Simulation summary

According to r2SCAN shifted to the HSE06 gap, tetragonal BaSeO4 [I41/a] has an E_onset (direct absorption, α = 1/μm) of 6.50 eV, a calculated onset–gap separation (E_onset − E_gap) of 0.51 eV, an E_onset (direct absorption, α = 10/μm) of 6.98 eV, an α_dir(589 nm) of 0.00 per μm and an ideal solar cell efficiency η (thickness L = 0.5 μm, direct absorption) of 0.0 %.
At the HSE06 hybrid DFT level, trigonal MnMg2SrH8 [P-3m1] shows a largest magnitude of the magnetisation integrated over one Mn-centred atomic sphere of 0.76 Bohr magnetons.
At the r2SCAN+rVV10 level, trigonal Mg2BaCl6 [P-31m] shows a formation energy from the elements of -2.5 eV atom⁻¹.
According to HSE06 hybrid DFT, orthorhombic ZrLiKO3 [Cmcm] has a calculated band gap of 5.3 eV.
According to r2SCAN meta-GGA, orthorhombic ZnHf2Ge4 [Cmcm] has an orbital-resolved DOS at EF for Hf 5d (eV⁻¹ per Hf atom) of 0.31, an orbital-resolved DOS at EF for Zn 3d (eV⁻¹ per Zn atom) of 0.005, an orbital-resolved DOS at EF for Ge 4s (eV⁻¹ per Ge atom) of 0.035 and an orbital-resolved DOS at EF for Ge 4p (eV⁻¹ per Ge atom) of 0.14.
According to r2SCAN+SOC, triclinic C18H36B20Cu2 [P-1] has a SOC-induced valence-band spin splitting of 0.00 meV, a k-linear spin-splitting coefficient of the valence band of 0.00 eV Å, a spin splitting of the conduction band of 0.00 meV and a linear spin-splitting coefficient of the conduction band of 0.00 eV Å.
According to r2SCAN+rVV10, triclinic Rb8CmO6 [P-1] has an average partial charge on rubidium by Bader partitioning of 0.76 e, a mean net Bader charge per curium atom of 2.20 e and an average partial charge on oxygen by Bader partitioning of -1.38 e.
At the r2SCAN meta-GGA level, MnVS3 [P21/m] shows an orbital-resolved DOS at EF for Mn 3d (eV⁻¹ per Mn atom) of 0.36, an orbital-resolved DOS at EF for V 3d (eV⁻¹ per V atom) of 0.55 and an orbital-resolved DOS at EF for S 3p (eV⁻¹ per S atom) of 0.23.
At the r2SCAN+U level, Sr2FeMoO6 [I4/m] shows an average partial charge on strontium by Bader partitioning of 1.63 e, an average partial charge on iron by Bader partitioning of 1.93 e, an average partial charge on molybdenum by Bader partitioning of 2.65 e and an average partial charge on oxygen by Bader partitioning of -1.31 e.
At the r2SCAN+rVV10 level, Ag2Sc2NpSe6 [C2/m] shows a minimum Ag–Se interatomic distance of 2.65 Å, a minimum Sc–Se interatomic distance of 2.71 Å and a minimum Np–Se interatomic distance of 2.83 Å.
At the HSE06 hybrid DFT level, rhombohedral NbSeS [R3m] shows a largest magnitude of the magnetisation integrated over one Nb-centred atomic sphere of 0.51 Bohr magnetons.
At the r2SCAN meta-GGA level, Zr5FeRu4 [P4/mmm] shows a ρ × λ (worst axis) of 42.8 ×10⁻¹⁶ Ω m².
At the r2SCAN meta-GGA level, orthorhombic RuMo2Si [Immm] shows a minimum Ru–Si interatomic distance of 2.59 Å and a closest Mo–Mo contact distance of 2.60 Å.
According to r2SCAN meta-GGA, orthorhombic In2Pd5Ge [Pbam] has an orbital-resolved DOS at EF for Pd 4d (eV⁻¹ per Pd atom) of 0.25, an orbital-resolved DOS at EF for In 5s (eV⁻¹ per In atom) of 0.048, an orbital-resolved DOS at EF for In 5p (eV⁻¹ per In atom) of 0.39, an orbital-resolved DOS at EF for Ge 4s (eV⁻¹ per Ge atom) of 0.089 and an orbital-resolved DOS at EF for Ge 4p (eV⁻¹ per Ge atom) of 0.28.
At the r2SCAN+U+rVV10 level, trigonal SnMnSrBr6 [P-31c] shows a Mn-site μ_spin magnitude (incl. SOC) of 4.56 Bohr magnetons.
According to r2SCAN meta-GGA, tetragonal IrCoTi2Y [I4mm] has a ρ × λ (worst axis) of 18.2 ×10⁻¹⁶ Ω m².
According to r2SCAN+rVV10, tetragonal RaHI [P4/nmm] has a formation energy from the elements of -1.4 eV atom⁻¹.
At the r2SCAN+rVV10 level, monoclinic PuY2K3S6 [C2/m] shows a volume per atom of 26 Å^3/atom.
At the r2SCAN meta-GGA level, Sr2CaTaO6 [P21/c] shows a ρ × λ (worst axis) of 143 ×10⁻¹⁶ Ω m² and a current spin polarization of -100 %.
According to r2SCAN meta-GGA, cubic Fe4MnTa [F-43m] has an average partial charge on tantalum by Bader partitioning of 0.97 e, an average partial charge on manganese by Bader partitioning of 0.40 e and an average partial charge on iron by Bader partitioning of -0.34 e.
At the r2SCAN meta-GGA level, orthorhombic AuRhTi [Imm2] shows an average partial charge on titanium by Bader partitioning of 1.55 e, an average partial charge on rhodium by Bader partitioning of -0.75 e and an average partial charge on gold by Bader partitioning of -0.81 e.
At the r2SCAN meta-GGA level, Hf2In [I4/mmm] shows an ε″ (interband, 3 eV) of 18 and an ε″ (interband, 5 eV) of 13.
According to r2SCAN meta-GGA, cubic Y4Si3 [I-43d] has a volume per atom of 24 Å^3/atom.
According to r2SCAN meta-GGA, orthorhombic BaCO3 [Pnma] has an average atomic basin volume of barium from Bader analysis of 24.4 Å3, an average atomic basin volume of carbon from Bader analysis of 3.1 Å3 and an average atomic basin volume of oxygen from Bader analysis of 16.2 Å3.
At the r2SCAN+U level, rhombohedral Sr3CrB3O9 [R-3] shows a magnitude of CQ(B) of 2.70 MHz and a maximum boron nuclear quadrupole resonance (NQR) frequency of 1.36 MHz.
At the r2SCAN meta-GGA level, SrPt3Al2 [P6/mmm] shows a minimum Pt–Al interatomic distance of 2.55 Å and a minimum Sr–Al interatomic distance of 3.29 Å.
According to r2SCAN meta-GGA, PdRuF6 [R-3] has a linear pressure coefficient of Eg of -10.0 meV/GPa, a calculated band-gap deformation potential dE_g/d ln V of 0.36 eV, a calculated hydrostatic deformation potential of the lowest direct gap (dE/d ln V) of 0.16 eV, a d ln μ/d ln V of the magnetic moment μ of 0.13 and a bulk modulus under hydrostatic loading of 36.0 GPa.
At the r2SCAN+rVV10 level, CsCl-type EuSe shows a minimum Eu–Se interatomic distance of 3.21 Å.
According to r2SCAN meta-GGA, tetragonal RhMgGe [I4/mmm] has a L* (CIELAB colour) of 74, a CIELAB red-green coordinate a* of 5, a yellowness (b*) of -3 and a metric chroma C*ab of 6.
At the HSE06 hybrid DFT level, monoclinic MgCuAg2Ba2F14 [C2/c] shows a calculated smallest direct gap of 0.68 eV.
At the r2SCAN+U+rVV10 level, monoclinic K2Ni(CO3)2·4H2O [P21/c] shows an elastic tensor component C11 of 36.2 GPa, an elastic tensor component C12 of 28.8 GPa, an elastic tensor component C13 of 28.0 GPa, an elastic tensor component C22 of 62.6 GPa, an elastic tensor component C23 of 36.0 GPa and an elastic tensor component C33 of 61.5 GPa.
According to r2SCAN meta-GGA, orthorhombic Nb14TiHf [Cmmm] has an average partial charge on hafnium by Bader partitioning of 0.63 e, an average partial charge on titanium by Bader partitioning of 0.91 e and an average partial charge on niobium by Bader partitioning of -0.11 e.